With r2SCAN+D3(BJ)+SOC, we obtain for InScAl3N5 in R3m a volume per atom of 12.1 Å^3/atom.